Simulation summary

Compound & Symmetry & Method & Phonon thermal conductivity κ$_{ph}$ in the direction where it is highest, from the Boltzmann equation with r2SCAN at 300 K [W m-1 K-1] & κ$_{lat}$/α$_{linear}$ (r2SCAN, 300 K) [MW/m] \\
\hline
Zr3GeO8 & I-42m & r2SCAN meta-GGA & 4.87 & 0.72 \\